Formula; Symmetry; Case; Functional; Remark; E_surf with the bulk solid and H₂ molecules as reference states [J m⁻²]
trigonal SnSi₂; P3m1; (112̄0) slab, 8.2 Å film with H-terminated surfaces; DFT-PBE; doubtful: it includes the strain energy of another functional's geometry; 0.047
2H-SiC; P63mc; (10-10) surface, 10.7 Å film, hydrogen-capped; rev-vdW-DF2; doubtful: it includes the strain energy of another functional's geometry; 0.204
orthorhombic ordered Si₀.₅Sn₀.₅; Pmm2; (100) slab, 14.9 Å film with H-terminated surfaces; DFT-PBE; -; 0.188
rhombohedral ordered Si₀.₂₅Ge₀.₇₅; R3m; (112̄0) slab, 8.0 Å film with H-terminated surfaces; PET-MAD-S 1.6 (machine-learned potential); -; 0.376
wurtzite SiGe; P63mc; (11-20) surface, 9.9 Å film, hydrogen-capped; SevenNet-l3i5 (machine-learned potential); -; 0.263
trigonal ordered Si₀.₅Ge₀.₂₅Sn₀.₂₅; P3m1; (112̄0) slab, 4.1 Å film with H-terminated surfaces; DFT (LDA); doubtful: it includes the strain energy of another functional's geometry; 0.171
orthorhombic ordered Sn₀.₂₅Ge₀.₇₅; Pmn2₁; (100) slab, 4.2 Å film with H-terminated surfaces; PET-OMat-S (machine-learned potential); -; 0.274
cubic diamond (C); -; (110) slab, 7.5 Å film with H-terminated surfaces; BLYP; -; -0.913
orthorhombic Si₃Ge₂Sn; Imm2; (100) slab, 4.1 Å film with H-terminated surfaces; PET-OMAD-S (machine-learned potential); -; 0.233
SnSi3; Fmm2; (010) surface, 14.4 Å film, hydrogen-capped; DFT-PBE; doubtful: it includes the strain energy of another functional's geometry; 0.281
orthorhombic SnSi₂Ge₃; Pmn2₁; (100) slab, 8.2 Å film with H-terminated surfaces; SevenNet-l3i5 (machine-learned potential); -; 0.413
diamond cubic Si; Fd-3m; (111) surface, 9.5 Å film, hydrogen-capped; PET-MAD-S 1.6 (machine-learned potential); -; 0.202
Ge-I; -; (111) slab, 6.6 Å film with H-terminated surfaces; DFT (LDA); -; 0.161
Ge5Si; Imm2; (010) surface, 18.2 Å film, hydrogen-capped; optB88-vdW; doubtful: it includes the strain energy of another functional's geometry; 0.376
GeSi5; Imm2; (100) surface, 5.8 Å film, hydrogen-capped; LAK; doubtful: it includes the strain energy of another functional's geometry; 0.066
hexagonal SnC; P6₃mc; (101̄0) slab, 9.2 Å film with H-terminated surfaces; DFT-PBE; doubtful: it includes the strain energy of another functional's geometry; -0.186
Ge4Si; C2/m; (100) surface, 17.2 Å film, hydrogen-capped; DFT (LDA); doubtful: it includes the strain energy of another functional's geometry; 0.188
Si3GeSn2; Imm2; (100) surface, 6.1 Å film, hydrogen-capped; DFT-r2SCAN; -; 0.185
orthorhombic ordered Ge₀.₁₂₅Si₀.₈₇₅; Cmm2; (010) slab, 14.2 Å film with H-terminated surfaces; PET-OMat-S (machine-learned potential); -; 0.351
orthorhombic ordered Sn₀.₅Ge₀.₅; Pmma; (001) slab, 18.5 Å film with H-terminated surfaces; DFT (LDA); -; 0.528
monoclinic ordered Sn₀.₄Ge₀.₆; C2/m; (100) slab, 12.5 Å film with H-terminated surfaces; vdW-DF-C09; doubtful: it includes the strain energy of another functional's geometry; 0.440
monoclinic ordered Sn₀.₂₅Si₀.₂₅Ge₀.₅; C2/m; (100) slab, 20.5 Å film with H-terminated surfaces; AM05; doubtful: it includes the strain energy of another functional's geometry; 0.277
trigonal Sn₂SiGe₃; P3m1; (112̄0) slab, 6.3 Å film with H-terminated surfaces; DFT-PBEsol; -; 0.308
GeSi3; Cmcm; (001) surface, 5.9 Å film, hydrogen-capped; DFT-PBE; -; 0.169
alpha-Sn; Fd-3m; (111) surface, 11.3 Å film, hydrogen-capped; SevenNet-0 (machine-learned potential); -; 0.297
Ge2Si3; C2/m; (001) surface, 5.3 Å film, hydrogen-capped; DFT-PBEsol; -; 0.391
tetragonal Ge₅Sn; I4̄m2; (100) slab, 6.2 Å film with H-terminated surfaces; MACE-MPA-0 (machine-learned potential); -; 0.354
orthorhombic SnSi₅; Imm2; (010) slab, 11.9 Å film with H-terminated surfaces; DFT-PBE; doubtful: it includes the strain energy of another functional's geometry; 0.146
Ge6Si; C2/m; (001) surface, 9.2 Å film, hydrogen-capped; DFT-PBE; -; 0.271